DFT results

We ran DFT-r2SCAN on In2CrWO6 in R-3 and found that its formation energy is -1.75 eV per atom.
When Cs3CuF5 in P4/mbm is calculated with DFT-r2SCAN, the formation energy is -2.61 eV per atom.
We ran DFT-r2SCAN on EuB2O2F4 in P1 and found that its formation energy is -3.23 eV per atom.
When trigonal AlZn₂ in No. 164 is calculated with DFT-r2SCAN, the formation energy is 0.02 eV per atom.